When Sn3Ti5Si in P63/mcm is calculated with r2SCAN meta-GGA, the elastic stiffness C11 is 233 GPa, the elastic stiffness C12 is 75.8 GPa, the elastic stiffness C13 is 59.1 GPa, the elastic stiffness C33 is 236 GPa and the elastic stiffness C44 is 85.7 GPa.
We ran r2SCAN meta-GGA on Au3Sc in Pmmn and found that its elastic stiffness C44 is 51.7 GPa, its elastic stiffness C55 is 36.2 GPa and its elastic stiffness C66 is 29.8 GPa.
We ran r2SCAN meta-GGA on Ag3Al in Pmmn and found that its elastic stiffness C11 is 179 GPa, its elastic stiffness C12 is 72.5 GPa, its elastic stiffness C13 is 86.7 GPa, its elastic stiffness C22 is 156 GPa, its elastic stiffness C23 is 94.3 GPa and its elastic stiffness C33 is 137 GPa.
We ran r2SCAN meta-GGA on Sr3Si5 in Cmcm and found that its elastic stiffness C44 is 30.5 GPa, its elastic stiffness C55 is 35.9 GPa and its elastic stiffness C66 is 31.3 GPa.
When Sc4C2BiAs in P-6m2 is calculated with r2SCAN meta-GGA, the elastic stiffness C11 is 160 GPa, the elastic stiffness C12 is 89.4 GPa, the elastic stiffness C13 is 52.2 GPa, the elastic stiffness C33 is 198 GPa and the elastic stiffness C44 is 54.0 GPa.
We ran r2SCAN meta-GGA on Ir5Co in P-62m and found that its elastic stiffness C11 is 580 GPa, its elastic stiffness C12 is 212 GPa, its elastic stiffness C13 is 223 GPa, its elastic stiffness C33 is 576 GPa and its elastic stiffness C44 is 125 GPa.
When gallium antimonate in Cmmm is calculated with r2SCAN meta-GGA, the elastic stiffness C44 is 120 GPa, the elastic stiffness C55 is 103 GPa and the elastic stiffness C66 is 52.1 GPa.
When Er2PbS4 in Pnma is calculated with r2SCAN meta-GGA, the elastic stiffness C44 is 40.2 GPa, the elastic stiffness C55 is 21.9 GPa and the elastic stiffness C66 is 20.3 GPa.
We ran r2SCAN+rVV10 on N4H16P2O7 in C2/c and found that its elastic stiffness C44 is 7.5 GPa, its elastic stiffness C55 is 10.3 GPa, its elastic stiffness C66 is 11.3 GPa, its elastic stiffness C15 is -0.8 GPa, its elastic stiffness C25 is -0.9 GPa and its elastic stiffness C35 is 3.8 GPa.
We ran r2SCAN meta-GGA on In2Ag3Ca2 in C2/m and found that its elastic stiffness C46 is 2.7 GPa.
When TiCaGeO5 in C2/c is calculated with r2SCAN meta-GGA, the elastic stiffness C44 is 37.5 GPa, the elastic stiffness C55 is 94.7 GPa, the elastic stiffness C66 is 44.5 GPa, the elastic stiffness C15 is 43.5 GPa, the elastic stiffness C25 is 7.0 GPa and the elastic stiffness C35 is -15.2 GPa.
We ran r2SCAN meta-GGA on silver indium tungstate in C2/c and found that its elastic stiffness C44 is 56.4 GPa, its elastic stiffness C55 is 56.4 GPa, its elastic stiffness C66 is 29.1 GPa, its elastic stiffness C15 is -1.6 GPa, its elastic stiffness C25 is -14.4 GPa and its elastic stiffness C35 is 7.7 GPa.
We ran r2SCAN meta-GGA on SnSc2YC in P4/mmm and found that its elastic stiffness C11 is 216 GPa, its elastic stiffness C12 is 52.7 GPa, its elastic stiffness C13 is 35.6 GPa, its elastic stiffness C33 is 212 GPa, its elastic stiffness C44 is 66.6 GPa and its elastic stiffness C66 is 90.2 GPa.
When Sr3CuFe2O8 in Pmm2 is calculated with r2SCAN+U, the elastic stiffness C11 is 273 GPa, the elastic stiffness C12 is 113 GPa, the elastic stiffness C13 is 95.5 GPa, the elastic stiffness C22 is 212 GPa, the elastic stiffness C23 is 63.7 GPa and the elastic stiffness C33 is 226 GPa.
When Mo2TlO2Cl7 in Pmmn is calculated with r2SCAN+U+rVV10, the elastic stiffness C44 is 8.3 GPa, the elastic stiffness C55 is 10.6 GPa and the elastic stiffness C66 is 8.4 GPa.
We ran r2SCAN+U on MnNaCs2F6 in I4/mmm and found that its elastic stiffness C11 is 68.3 GPa, its elastic stiffness C12 is 18.5 GPa, its elastic stiffness C13 is 30.5 GPa, its elastic stiffness C33 is 74.4 GPa, its elastic stiffness C44 is 26.5 GPa and its elastic stiffness C66 is 13.2 GPa.